Computed values

Within r²SCAN+rVV10, an isolated AlN(100) slab of 5 cation planes built from the B1 (Fm-3m) phase (adsorbate-free) (remark: the same calculation in HSE06 missed its lab check; the k-mesh can miss a band edge) is found to have an ionisation energy I from bulk Ev (mean of top and bottom faces) of 4.83 eV.
Within LAK on r²SCAN geometries, an O atom (bonded to 2 In and 1 Ga at 1.78 to 2.11 Å) in a-InGaZnO4 cooled at a rate of 270 × 10¹² K/s (defect-free quenched configuration #7) (remark: such values missed their lab check; a learned potential made the glass) is found to have a ¹⁷O quadrupole coupling constant (C_Q) of 4.65 MHz.
Ir adatom on suspended single-layer 1H-MoS2 with a single Nb_Mo substitution was studied in RPBE on r²SCAN+rVV10 geometries (remark: not checked against measurements; assumes that the spin changes freely), where its penetration barrier through the sheet from the landing site equals 3.42 eV.
Within DD-RSH-CAM, the point defect O_{N} in wurtzite gallium(III) nitride is found to have an O–Ga nearest-neighbour bond length for charge +1 of 2.02 angstrom and an oxygen displacement from the lattice site in the +1 charge state of 0.01 angstrom.
Within rev-vdW-DF2//r²SCAN+rVV10, the reaction Ru(tmm)(CO)3 → C7H5O3Ru* + H* (by C-H scission; Ru(tmm)(CO)3 = tricarbonyl(trimethylenemethane)ruthenium) at a full inhibitor layer of acetic acid (bound by AcOH → C2H3O* + O* + ½ H2; 3.9 per nm²) on bare Mo(110) slab (surface cell area 1.54 nm²) (remark: not checked against measurements; the inhibitors move aside, over an unknown barrier) is found to have a reaction energy before product desorption, relative to the separated reactants of 0.01 eV.
a system of two uncharged In atoms in free space (energies in the center-of-mass system, collision at zero impact parameter, lowest state found) was studied in scalar-relativistic LDA (remark: not checked against measurements), where its classical turning point at 1000 eV equals 0.719 angstrom and its classical turning point at 3000 eV equals 0.521 angstrom.
Within B2GP-PLYP-D3(BJ)//ωB97X-D3(BJ), the gas-phase dissociative ionization e⁻ + AuMe2(PMe3) → AuMe2 + PMe3⁺ + 2 e⁻ (remark: not checked against measurements) is found to have a 0 K thermochemical threshold energy of 8.90 eV.
Within HSE06 ΔSCF on r²SCAN+rVV10 geometries, a Cl atom (in Cl2HSi; bonded to Si, and to Al of the surface; one of 2 alike) of reacted SiHCl3 (split into Cl2HSi (on Al and O) and Cl (on Al)) on clean α-Al2O3(0001) surface (adsorption density 0.73 nm⁻²) (remark: not checked against measurements; other products may be lower) is found to have a Cl 2p3/2 core-level shift (CLS) from the line of Cl bound to Si in gas-phase SiHCl3 of -0.68 eV.